Computed values

When a (110) slab of CuPdOSe [No. 129] (terminated by half a plane of CuOSe, with Pd beneath) is calculated with r2SCAN, the isotropic part of the surface stress tensor (positive for tension) is 0.9 N/m.
We ran r2SCAN on a (100) slab of V₅Se₄ [No. 12] (Se-terminated, with V beneath) and found that its isotropic part of the surface stress tensor (positive for tension) is 0.3 N/m.
We ran r2SCAN on a (110) slab of Ti₂NbSi₆ [No. 21] (Ti-terminated, with 2 Si beneath) and found that its WF is 3.33 eV.
When a (001) slab of YMg₁₁Pd [No. 12] (terminated by half a plane of MgPd, with 2 Mg beneath) is calculated with r2SCAN, the outward relaxation of surface Mg atoms relative to the slab center is 0.02 Å and the outward relaxation of surface Pd atoms relative to the slab center is -0.83 Å.
We ran r2SCAN on a random substitutional alloy of SrAg₀.₂₃₃Cu₀.₇₆₇SF [No. 129] and found that its mixing energy per atom (ΔE_mix) is 11.1 meV/atom, its regular solution parameter Ω is 0.248 eV per shared site, its D_calc is 5.06 g/cc and its excess volume over the linear Vegard interpolation between end members is 1.1 %.
We ran r²SCAN with HSE06 band edges on substitutional palladium in diamond (C) (in the growth limit that most favours this defect) and found that its E_f(q = +2, EF = E_VBM) is 8.58 eV, its E_f(q = +1, EF = E_VBM) is 9.77 eV, its E_f(q = 0, EF = E_VBM) is 12.25 eV, its E_f(q = -1, EF = E_VBM) is 16.01 eV and its E_f(q = -2, EF = E_VBM) is 20.98 eV.
We ran DD-RSH-CAM on antisite cadmium on the zinc sublattice in Cd₂ZnO₃ [No. 44] (remark: further charges may be stable) and found that its E(0/2+) - E_VBM is 0.05 eV and its E_CBM - E(0/2+) is 1.73 eV.
We ran DD-RSH-CAM on O vacancy in SrSc2(SeO3)4 [P-1] (site 2i at 0.15 0.65 0.9) and found that its E(+/2+) - E_VBM is 2.88 eV, its E_CBM - E(+/2+) is 4.55 eV, its E(0/+) - E_VBM is 3.67 eV and its donor ionization energy (0/+) is 3.75 eV.
When a (100) slab of HfAs₂ [No. 62] (As-terminated, with As and Hf beneath) is calculated with r2SCAN, the outward relaxation of surface As atoms relative to the slab center is -0.08 Å.
We ran r²SCAN with HSE06 band edges on a substitutional oxygen impurity at the arsenic site in CdSiAsP [No. 9] and found that its zero-phonon line (ZPL) for hole capture at q = -1 is 1.02 eV, its structural relaxation energy after a defect of charge -1 captures a hole is 0.55 eV, its mean energy of the phonons coupled to hole capture by a centre of charge -1 is 23 meV, its lower-bound estimate of the Huang–Rhys parameter S for hole trapping in charge state -1 is 23.9, its ΔEb (classical, nonradiative hole capture, q = -1) is 0.10 eV and its luminescence peak if a centre of charge -1 captures a hole radiatively is 0.48 eV.
When a (010) slab of AgCdInS₃ [No. 8] (AgCdInS₃-terminated, with AgCdInS₃ beneath, from the bulk band edges) is calculated with r²SCAN+rVV10, the electron affinity (EA) is 5.08 eV.
When a random substitutional alloy of Cu₂Zn₀.₇₅Mg₀.₂₅SiS₄ [No. 31] is calculated with HSE06, the calculated bandgap energy is 2.72 eV.